We ran r²SCAN on cubic YZrF6 [Fm-3m, No. 225] and found that its electronic DOS in a window of about ±0.2 eV centered on the Fermi energy is 0.986 states/eV per atom.
When ThCr2Si2-type SrCo2Si2 [I4/mmm, No. 139] ((001) in-plane biaxial strain of -0.5%) is calculated with GGA-PBEsol, the electronic DOS in a window of about ±0.2 eV centered on the Fermi energy is 0.415 states/eV per atom, the strain energy E_s is 0.483 meV atom⁻¹ and the average in-plane stress (tensile positive) is -1.078 GPa.
We ran DFT-LDA on Mn2CoZn [P4mm] (at 10 GPa) and found that its electronic DOS in a window of about ±0.2 eV centered on the Fermi energy is 1.120 states/eV per atom, its mean Fermi speed is 1.415 10⁵ m/s, its electron spin polarization in an energy window around E_F is 33.07 % and its maximum site-projected spin moment is 2.535 Bohr magnetons.
We ran r²SCAN on TaGe2 [P6222] (at 10 GPa) and found that its electronic DOS in a window of about ±0.2 eV centered on the Fermi energy is 0.333 states/eV per atom.
When tetragonal Ru2GaAl [P4/mmm, No. 123] (using the Co2GaAl cell parameters) is calculated with revTPSS, the electronic DOS in a window of about ±0.2 eV centered on the Fermi energy is 0.641 states/eV per atom and the mean Fermi speed is 5.395 10⁵ m/s.
When orthorhombic Nb5Si [Cmmm, No. 65] is calculated with r²SCAN+SOC, the electronic DOS in a window of about ±0.2 eV centered on the Fermi energy is 0.751 states/eV per atom.
We ran r²SCAN on tetragonal Ru2IrNi2Al5 [P4mm, No. 99] (+3% axial strain along [100] at fixed cross-section) and found that its electronic DOS in a window of about ±0.2 eV centered on the Fermi energy is 0.399 states/eV per atom, its strain energy E_s is 10.72 meV atom⁻¹ and its axial stress under uniaxial loading (tensile positive) is 8.709 GPa.
We ran mBEEF on tetragonal AuPd2Sn [I-4m2, No. 119] (using the AuAg2Sn cell parameters) and found that its electronic DOS in a window of about ±0.2 eV centered on the Fermi energy is 0.510 states/eV per atom and its mean Fermi speed is 7.595 10⁵ m/s.